Relaxed structures from a DFT study of one HF molecule on free-standing graphene with a 16-atom hole (four rings, fused as in pyrene) whose 10 rim atoms are replaced by O

They can include metastable forms, forms that only their symmetry keeps from distorting, and reference structures, such as a clean host or a free molecule. Many lattices were held, and may come from another functional. Learned potentials proposed many of the starting structures, and made any amorphous part.

A sheet (102 C, 1 F, 1 H and 10 O atoms), relaxed in r2SCAN+rVV10:
114
Lattice="19.6483 0 0 -9.8242 17.0159 0 0 0 14" pbc="T T F"
C 14.176 0.341 5.928
O 4.256 0.443 5.937
C 6.719 0.364 5.931
C 9.199 0.364 5.93
C 11.68 0.358 5.929
C 14.195 1.747 5.928
C 4.34 1.802 5.934
C 6.755 1.771 5.927
C 9.214 1.775 5.928
C 11.698 1.771 5.928
O 3.098 2.419 5.945
C 5.509 2.488 5.928
C 7.976 2.478 5.926
C 10.456 2.486 5.928
C 12.943 2.456 5.928
O 15.396 2.46 5.926
O -1.756 3.92 5.927
O 0.53 3.914 5.921
C 3.022 3.862 5.932
C 5.5 3.922 5.929
C 7.977 3.908 5.927
C 10.452 3.896 5.927
C 12.933 3.882 5.928
C 15.414 3.858 5.929
C 1.804 4.56 5.929
C 4.264 4.595 5.93
C 6.734 4.617 5.928
C 9.205 4.609 5.927
C 11.695 4.597 5.928
C 14.174 4.587 5.929
C 16.622 4.576 5.93
C -0.616 4.666 5.93
C -3.06 6.01 5.933
C -0.616 6.028 5.934
C 1.829 6.004 5.931
C 4.279 6.022 5.93
C 6.743 6.035 5.928
C 9.205 6.034 5.928
C 11.681 6.024 5.929
C 14.144 6.007 5.931
C -1.859 6.745 5.935
C 0.628 6.735 5.933
C 3.058 6.727 5.931
C 5.514 6.738 5.929
C 7.979 6.742 5.928
C 10.44 6.747 5.929
C 12.903 6.725 5.931
C 15.359 6.729 5.933
C -4.3 8.158 5.934
C -1.858 8.157 5.936
C 0.614 8.152 5.934
C 3.062 8.154 5.932
C 5.517 8.164 5.93
C 7.974 8.167 5.929
C 10.434 8.161 5.93
C 12.899 8.156 5.932
C -3.086 8.877 5.936
C -0.622 8.873 5.936
C 1.839 8.867 5.934
C 4.295 8.87 5.932
C 6.751 8.88 5.93
C 9.197 8.883 5.93
C 11.671 8.876 5.931
C 14.113 8.875 5.934
C -5.546 10.303 5.934
C -3.091 10.307 5.936
C -0.627 10.287 5.936
C 1.834 10.291 5.934
C 4.299 10.296 5.932
C 6.755 10.308 5.93
C 9.183 10.299 5.93
C 11.671 10.288 5.932
C -4.332 11.026 5.936
C -1.869 11.009 5.936
C 0.607 10.999 5.935
C 3.07 10.998 5.933
C 5.533 11.013 5.931
C 7.982 11.034 5.93
C 10.429 11.006 5.931
C 12.872 11.023 5.933
C -4.361 12.446 5.936
C -1.882 12.435 5.936
C 0.607 12.424 5.935
C 3.078 12.416 5.933
C 5.549 12.439 5.931
C 10.428 12.368 5.931
C -6.809 12.456 5.933
C 8.006 12.478 5.93
C -3.12 13.15 5.936
C -0.64 13.137 5.935
C 1.835 13.126 5.934
C 4.312 13.112 5.932
O 9.285 13.122 5.929
O 11.57 13.113 5.931
C -5.6 13.174 5.935
C 6.787 13.182 5.93
C -0.643 14.547 5.934
C 4.301 14.544 5.931
O -5.582 14.572 5.935
C -3.129 14.576 5.935
C 1.836 14.555 5.933
O 6.706 14.612 5.928
C 5.481 15.224 5.929
C -4.381 15.284 5.936
C -1.886 15.261 5.934
C 0.598 15.258 5.933
C 3.059 15.261 5.931
O 5.555 16.585 5.928
C -4.362 16.688 5.935
C -1.867 16.675 5.932
C 0.613 16.669 5.931
C 3.094 16.669 5.93
H 1.964 1.792 7.238
F 1.555 1.705 8.079

A sheet (102 C, 1 F, 1 H and 10 O atoms), relaxed in r2SCAN+rVV10:
114
Lattice="19.6483 0 0 -9.8242 17.0159 0 0 0 14" pbc="T T F"
F 17.863 1.93 6.02
H 17.881 2.436 6.81
C 11.685 0.349 7.961
C 14.182 0.331 7.966
O 4.262 0.438 7.962
C 6.724 0.355 7.96
C 9.204 0.355 7.96
C 14.198 1.737 7.968
C 4.337 1.8 7.96
C 6.759 1.763 7.959
C 9.219 1.766 7.96
C 11.703 1.762 7.962
O 3.112 2.413 7.96
C 12.947 2.447 7.965
C 5.516 2.48 7.959
C 7.981 2.469 7.96
C 10.46 2.477 7.962
O 15.399 2.455 7.98
C 3.032 3.842 7.959
C 15.412 3.85 7.97
O -1.756 3.903 7.953
O 0.536 3.898 7.957
C 5.506 3.912 7.959
C 7.982 3.898 7.961
C 10.456 3.886 7.963
C 12.935 3.873 7.967
C 1.815 4.545 7.959
C 4.27 4.585 7.96
C 6.74 4.608 7.96
C 9.209 4.6 7.962
C 11.697 4.588 7.965
C 14.173 4.579 7.968
C 16.616 4.57 7.963
C -0.602 4.658 7.958
C -3.057 6.002 7.963
C -0.612 6.015 7.961
C 1.835 5.99 7.961
C 4.284 6.011 7.96
C 6.747 6.026 7.961
C 9.209 6.025 7.963
C 11.685 6.015 7.965
C 14.147 5.999 7.966
C -1.855 6.735 7.961
C 0.635 6.724 7.962
C 3.063 6.716 7.961
C 5.518 6.728 7.961
C 7.983 6.734 7.962
C 10.444 6.738 7.964
C 12.906 6.718 7.966
C 15.362 6.721 7.965
C -4.296 8.149 7.965
C -1.854 8.146 7.962
C 0.62 8.141 7.962
C 3.066 8.144 7.961
C 12.902 8.148 7.966
C 5.522 8.155 7.961
C 7.978 8.158 7.963
C 10.437 8.153 7.965
C -3.082 8.868 7.963
C -0.617 8.862 7.962
C 1.843 8.857 7.962
C 4.3 8.86 7.961
C 6.755 8.871 7.962
C 9.201 8.874 7.964
C 11.674 8.868 7.966
C 14.116 8.866 7.966
C -5.542 10.295 7.966
C -3.086 10.298 7.964
C -0.623 10.276 7.962
C 1.838 10.281 7.961
C 4.303 10.287 7.961
C 6.759 10.299 7.963
C 9.187 10.291 7.965
C 11.675 10.28 7.966
C -4.327 11.017 7.965
C -1.864 11 7.963
C 0.612 10.989 7.961
C 3.074 10.989 7.961
C 5.537 11.004 7.962
C 7.986 11.025 7.964
C 10.433 10.997 7.966
C 12.877 11.014 7.966
C -6.805 12.448 7.966
C -4.356 12.437 7.964
C -1.878 12.426 7.962
C 0.612 12.415 7.961
C 3.082 12.407 7.96
C 5.553 12.43 7.963
C 10.432 12.36 7.967
C 8.01 12.469 7.965
C -3.116 13.141 7.963
C -0.635 13.128 7.961
C 1.839 13.117 7.96
C 4.316 13.103 7.961
O 9.29 13.114 7.968
O 11.574 13.104 7.967
C -5.596 13.166 7.965
C 6.791 13.173 7.965
C -0.639 14.537 7.96
C 1.841 14.546 7.96
C 4.306 14.535 7.962
O -5.578 14.563 7.965
C -3.126 14.568 7.962
O 6.71 14.602 7.969
C 0.603 15.249 7.96
C 5.486 15.216 7.966
C -4.377 15.277 7.963
C -1.881 15.253 7.961
C 3.064 15.252 7.961
O 5.56 16.576 7.972
C -4.359 16.683 7.961
C -1.863 16.666 7.96
C 0.618 16.66 7.96
C 3.098 16.66 7.962
